DFT results

1. LiOsO3 (R-3c), +0.75% biaxial strain in the (0001) plane: LAK electronic density of states near the Fermi level (within about 0.2 eV) 0.523 states/eV per atom, ΔE vs. the undeformed cell 0.878 meV/atom, avg. in-plane stress (+ = tension) 2.222 GPa
2. AgGa2As2 (Cmmm): r2SCAN+rVV10 (remark: doubtful: the k-mesh, or the interpolation on it, may be too coarse) electronic density of states near the Fermi level (within about 0.2 eV) 0.394 states/eV per atom
3. Hf$_3$W$_3$Ga$_2$ (No. 155), +1% biaxial strain in the (0001) plane: PBE electronic density of states near the Fermi level (within about 0.2 eV) 1.012 states/eV per atom, ΔE vs. the undeformed cell 2.266 meV/atom, avg. in-plane stress (+ = tension) 2.158 GPa
4. PtSSe (No. 187): PBE+D3(BJ) electronic density of states near the Fermi level (within about 0.2 eV) 0.578 states/eV per atom
5. Cu$_5$S$_4$Te (No. 8): PBEsol electronic density of states near the Fermi level (within about 0.2 eV) 0.740 states/eV per atom
6. TaNbN$_2$ (No. 59), at 2.5 GPa: optB88-vdW electronic density of states near the Fermi level (within about 0.2 eV) 0.425 states/eV per atom
7. α-NiS: PBEsol electronic density of states near the Fermi level (within about 0.2 eV) 0.612 states/eV per atom, Fermi velocity averaged over the Fermi surface 3.642 10⁵ m/s
8. PtNiSi2 (Pmn21), -1.2% uniaxial strain along [100]: PBEsol electronic density of states near the Fermi level (within about 0.2 eV) 0.284 states/eV per atom, ΔE vs. the undeformed cell 0.948 meV/atom, longitudinal stress in uniaxial tension (+) or compression (−) -1.631 GPa
9. ScCu$_2$ (No. 139), +1.6% biaxial strain in the (001) plane: PBE+rVV10L electronic density of states near the Fermi level (within about 0.2 eV) 0.391 states/eV per atom, Fermi velocity averaged over the Fermi surface 5.041 10⁵ m/s, ΔE vs. the undeformed cell 3.242 meV/atom, avg. in-plane stress (+ = tension) 2.344 GPa
10. Pd$_2$Ni$_2$SiGe$_3$ (No. 6), +3% biaxial strain in the (001) plane, other dimensions held: LDA electronic density of states near the Fermi level (within about 0.2 eV) 0.316 states/eV per atom
11. δ-WN (P-6m2): WC+SOC electronic density of states near the Fermi level (within about 0.2 eV) 0.522 states/eV per atom, Fermi velocity averaged over the Fermi surface 6.697 10⁵ m/s
12. In$_2$Al$_2$O$_3$S$_3$ (No. 146): PBE+D3 electronic density of states near the Fermi level (within about 0.2 eV) 0.156 states/eV per atom
13. PtIr$_3$GeSi$_3$ (No. 6), +2.4% uniaxial strain along [010], other dimensions held: WC electronic density of states near the Fermi level (within about 0.2 eV) 0.302 states/eV per atom
14. tetragonal PbCdH4 (lead cadmium hydride) (P4/mmm, tetragonal): PBEsol electronic density of states near the Fermi level (within about 0.2 eV) 0.134 states/eV per atom
15. GaAl$_2$ (No. 139), at 4 GPa: revPBE electronic density of states near the Fermi level (within about 0.2 eV) 0.343 states/eV per atom, Fermi velocity averaged over the Fermi surface 13.33 10⁵ m/s
16. VNbO$_4$ (No. 65), +2% biaxial strain in the (001) plane: PBEsol electronic density of states near the Fermi level (within about 0.2 eV) 0.525 states/eV per atom, spin polarization near the Fermi level 79.60 %, maximum atom-resolved spin moment 1.439 μB, ΔE vs. the undeformed cell 9.403 meV/atom, avg. in-plane stress (+ = tension) 7.309 GPa
17. PbTiN$_2$ (No. 166): LAK electronic density of states near the Fermi level (within about 0.2 eV) 0.115 states/eV per atom
18. Co$_2$PdGe (No. 225): PBE electronic density of states near the Fermi level (within about 0.2 eV) 1.062 states/eV per atom, Fermi velocity averaged over the Fermi surface 2.770 10⁵ m/s, spin polarization near the Fermi level -57.63 %, maximum atom-resolved spin moment 1.357 μB
19. VPtS2Se2 (P2/m): r2SCAN+rVV10 electronic density of states near the Fermi level (within about 0.2 eV) 0.479 states/eV per atom, spin polarization near the Fermi level 52.70 %, maximum atom-resolved spin moment 1.466 μB
20. L10 NiCu (P4/mmm): PBE (remark: doubtful) electronic density of states near the Fermi level (within about 0.2 eV) 1.122 states/eV per atom
21. CrNiB$_8$ (No. 12): LDA electronic density of states near the Fermi level (within about 0.2 eV) 0.455 states/eV per atom, maximum atom-resolved spin moment 0.000 μB
22. AlWCO (P3m1), on the lattice of AlWCN: WC electronic density of states near the Fermi level (within about 0.2 eV) 0.548 states/eV per atom, Fermi velocity averaged over the Fermi surface 2.449 10⁵ m/s
23. Zr$_4$CN$_3$ (No. 221): LDA electronic density of states near the Fermi level (within about 0.2 eV) 0.282 states/eV per atom, isotropic shear modulus μ (Hill approximation) 179.8 GPa, aggregate Young's modulus Y (VRH) 444.3 GPa, c$_{11}$ 608.6 GPa, c$_{12}$ 115.4 GPa, c$_{44}$ 145.3 GPa
24. Ni$_2$SSe (No. 187), at 1.5 GPa: PBE electronic density of states near the Fermi level (within about 0.2 eV) 0.617 states/eV per atom, Fermi velocity averaged over the Fermi surface 3.815 10⁵ m/s
25. HfTiSSe$_3$ (No. 156), +0.75% uniaxial strain along [11-20]: vdW-DF2 (remark: doubtful) electronic density of states near the Fermi level (within about 0.2 eV) 0.129 states/eV per atom
26. GeSi$_3$C$_3$Sn (No. 156): GFN1-xTB (tight binding) electronic density of states near the Fermi level (within about 0.2 eV) 0.105 states/eV per atom, isotropic shear modulus μ (Hill approximation) 45.17 GPa, aggregate Young's modulus Y (VRH) 122.3 GPa, c$_{11}$ 233.1 GPa, c$_{12}$ 75.02 GPa, c$_{13}$ 97.94 GPa
27. LiRuIn2 (Fm-3m), +4.5% biaxial strain in the (110) plane, other dimensions held: LDA electronic density of states near the Fermi level (within about 0.2 eV) 0.525 states/eV per atom, Fermi velocity averaged over the Fermi surface 6.117 10⁵ m/s, ΔE vs. the undeformed cell 49.17 meV/atom, avg. in-plane stress (+ = tension) 9.703 GPa
28. Pd$_2$Si (No. 139): LDA electronic density of states near the Fermi level (within about 0.2 eV) 0.361 states/eV per atom, Fermi velocity averaged over the Fermi surface 7.888 10⁵ m/s
29. CdSiS$_2$ (No. 187): rSCAN electronic density of states near the Fermi level (within about 0.2 eV) 0.155 states/eV per atom
30. RuNiAl$_3$ (No. 107), at 7.5 GPa: rSCAN electronic density of states near the Fermi level (within about 0.2 eV) 0.296 states/eV per atom
31. Ti3Sn (Pm-3m), -0.75% uniaxial strain along [001]: PBE electronic density of states near the Fermi level (within about 0.2 eV) 1.424 states/eV per atom, Fermi velocity averaged over the Fermi surface 1.829 10⁵ m/s, ΔE vs. the undeformed cell 0.131 meV/atom, longitudinal stress in uniaxial tension (+) or compression (−) -0.215 GPa
32. TaTi2VSi4 (Pmm2): LAK electronic density of states near the Fermi level (within about 0.2 eV) 0.490 states/eV per atom